{"formula": "gaseous NbF5(NHMe2)⁻", "case": "doublet, anion of: (dimethylamine)pentafluoroniobium", "xc": "ωB97X-D3(BJ)", "most positive spin population of an individual fluorine atom from Hirshfeld analysis": 0.05, "Hirshfeld spin population on the dimethylamine ligand": 0.03}